First-principles data

crystal & space group & method & result \\
\hline
Ba3MgIr2O9 & P-3m1 & r²SCAN & plasma frequency ωp 1.79 eV; square root of the mean-square Fermi velocity 3.07 ×10⁵ m/s; resistivity–mean free path product (ρλ) 47.4 ×10⁻¹⁶ Ω m²; min. plasma freq. 0.12 eV; ωp,max 2.19 eV; product of resistivity and electron mean free path along the most favourable axis 31.7 ×10⁻¹⁶ Ω m² \\
NbAgIn2 & P4/mmm & r²SCAN & density of states at the Fermi level 0.25 per eV per atom \\
CdHgSe2 & No. 160 & HSE06+SOC & hole effective mass along the heaviest direction 0.88 mₑ; hole DOS effective mass 0.77 mₑ; NV (300 K) 1.7e+19 cm^-3 \\
ThCs2Te3 & No. 12 & r2SCAN+rVV10 & Th–Te nearest-neighbor distance 3.16 angstrom; Cs–Te nearest-neighbor distance 3.61 angstrom \\
HgAsS2Br & P21/m & r2SCAN+rVV10 & occupation n_5d per Hg atom 9.9; centroid of the occupied Hg 5d PDOS (E_VBM = 0) -6.55 eV; occupation n_4s per As atom 1.8; centroid of the occupied As 4s PDOS (E_VBM = 0) -10.12 eV; occupation n_4p per As atom 2.7; occupation n_3p per S atom 4.5 \\
AlAgNi6 & No. 123 & r²SCAN & average partial charge on nickel by Bader partitioning -0.31 e; average partial charge on silver by Bader partitioning -0.16 e; average partial charge on aluminum by Bader partitioning 2.05 e \\
Ru5ZnSi4 & P4/mmm & r²SCAN & second-order elastic constant C11 473 GPa; second-order elastic constant C12 129 GPa; second-order elastic constant C13 146 GPa; second-order elastic constant C33 423 GPa; second-order elastic constant C44 54.8 GPa; second-order elastic constant C66 94.6 GPa \\
Ag4Pd2Ca & No. 139 & r²SCAN & plasma frequency ωp 4.98 eV; square root of the mean-square Fermi velocity 7.59 ×10⁵ m/s; resistivity–mean free path product (ρλ) 15.4 ×10⁻¹⁶ Ω m²; min. plasma freq. 4.38 eV; ωp,max 5.25 eV; product of resistivity and electron mean free path along the most favourable axis 13.8 ×10⁻¹⁶ Ω m² \\
strontium aluminosilicate & No. 165 & r2SCAN+SOC & spin splitting of the valence band 0.00 meV; VB spin-splitting coefficient α 0.00 eV Å; spin splitting of the conduction band 0.00 meV; conduction band spin splitting parameter αc 0.00 eV Å \\
PbMgGe2Cl8 & P-1 & r2SCAN+rVV10 shifted to the HSE06 gap & direct-transition absorption onset at α = 1 × 10⁴ cm⁻¹ 4.47 eV; calculated onset energy in excess of the band gap Eg 0.19 eV; direct-transition absorption onset at α = 10 × 10⁴ cm⁻¹ 4.65 eV; 589 nm absorption coefficient due to k-conserving transitions 0.00 per μm; limiting efficiency of a 0.5-micrometre-thick solar cell based on the direct absorption spectrum 0.0 % \\
LaCsS2 & No. 166 & r2SCAN+rVV10 shifted to the HSE06 gap & ordinary index no at 589 nm (E ⊥ c) 2.26; refractive index n in the crystallographic c direction at λ = 589 nm 2.17 \\
UPb2Cs3S6 & No. 12 & r2SCAN+rVV10 & ΔE_hull 0.0 meV per atom; atomisation energy per atom 4.10 eV per atom; D_calc 5.61 g/cm³; formation energy with SOC -1.313 eV per atom \\